DFT results

CuZn5 (#38) / DFT (r2SCAN) / ε2 at 3 eV excluding the intraband (Drude) term: 18 / ε2 at 5 eV excluding the intraband (Drude) term: 3.5
Sc2NiPt2 (#71) / DFT (r2SCAN) / ε2 at 0.5 eV excluding the intraband (Drude) term: 52 / ε2 at 0.75 eV excluding the intraband (Drude) term: 29 / ε2 at 1 eV excluding the intraband (Drude) term: 24 / ε2 at 1.25 eV excluding the intraband (Drude) term: 31 / ε2 at 1.5 eV excluding the intraband (Drude) term: 28 / ε2 at 2 eV excluding the intraband (Drude) term: 21
ZrPd6Ag (#123) / DFT (r2SCAN) / ε2 at 0.5 eV excluding the intraband (Drude) term: 44 / ε2 at 0.75 eV excluding the intraband (Drude) term: 30 / ε2 at 1 eV excluding the intraband (Drude) term: 20 / ε2 at 1.25 eV excluding the intraband (Drude) term: 16 / ε2 at 1.5 eV excluding the intraband (Drude) term: 16 / ε2 at 2 eV excluding the intraband (Drude) term: 33
Sc4PdInGa2 (R-3m) / DFT (r2SCAN) / ε2 at 0.5 eV excluding the intraband (Drude) term: 45 / ε2 at 0.75 eV excluding the intraband (Drude) term: 29 / ε2 at 1 eV excluding the intraband (Drude) term: 27 / ε2 at 1.25 eV excluding the intraband (Drude) term: 23 / ε2 at 1.5 eV excluding the intraband (Drude) term: 21 / ε2 at 2 eV excluding the intraband (Drude) term: 15